Calculated properties

Compound	Space group	Method	Remark	Maximum on-site magnetic moment [μB]	Magnetization [T]	Spin polarization ratio at the Fermi energy (absolute value) [%]	FM stabilisation energy against the most favourable competing order [meV per magnetic atom]
Al₇Cr₃Te₁₄	P3	r2SCAN+rVV10	the magnetic order is undecided	3.61	0.18	100	1
Mo₂Ni₂₁B₇	Fm3̄m	r²SCAN	the magnetic order is undecided	0.18	0.02	1	1